DFT results

Cl–Xe pair (neutral atoms, isolated), lowest-lying state found, central collision (b = 0), energy in the centre-of-mass frame / scalar-relativistic PBE0 (remark: not checked against measurements) / minimum approach distance at an energy of 1 eV 2.290 Å / minimum approach distance at an energy of 3 eV 2.065 Å / minimum approach distance at an energy of 10 eV 1.765 Å / minimum approach distance at an energy of 30 eV 1.469 Å / minimum approach distance at an energy of 100 eV 1.154 Å / minimum approach distance at an energy of 300 eV 0.857 Å
α-cristobalite SiO2(101) with 4.9 single silanols per nm², reaction O-TaCl4* + BEt3 → O-TaEtCl3* + BEt2Cl (ligand swap with a co-reactant; following O-H* + TaCl5 → O-TaCl4* + HCl; the grafted Ta is bonded to one O and one OH of the surface), 1.63 nm² cell / r2SCAN+rVV10 (remark: not checked against measurements; a higher saddle may lie on the way) / surface reaction barrier from the adsorbed reactant, E_act 1.22 eV / relative energy of the transition state (zero = separated reactants) 0.62 eV / activation energy of the reverse reaction starting from the adsorbed products 0.54 eV / overall energy barrier including desorption (largest rise from any state to a later one) 1.22 eV
amorphous indium-zinc oxide (1:1 In:Zn), In atom (bonded to 6 O; 3.95 Å from the defect) at an O vacancy (charge 0; the missing O was bonded to 1 In and 3 Zn; nearest metals In at 1.5 Å, Zn at 1.7 Å, Zn at 2.4 Å, Zn at 2.4 Å and In at 3.4 Å) / LAK on r2SCAN geometries (remark: such values missed their lab check, which had only other elements; a learned potential made the glass) / ¹¹⁵In quadrupolar coupling constant C_Q 106 MHz
Ir (Fm3̄m), Co diffusion via vacancies, Ir-site substitutional–vacancy pair, vacancy also on the Ir site / PBEsol on r2SCAN geometries (remark: not checked against measurements) / Em (3D) 2.50 eV / highest saddle-point energy for solute jumps, relative to the most stable solute–vacancy pair 1.67 eV / Eb(solute–vacancy), with Eb > 0 for attraction -0.04 eV